Simulation summary

Formula & Space group & Method & Density of electronic states at εF [per eV per atom] \\
\hline
TiCu5Zn4 & P4/mmm, no. 123 & r2SCAN & 0.36 \\
CuRuF5 & Imm2, no. 44 & r2SCAN & 0.38 \\
VPd12Bi3 & P4/mmm & r2SCAN & 0.52 \\
Ti6Ge2Si & P-62m, no. 189 & r2SCAN & 0.47 \\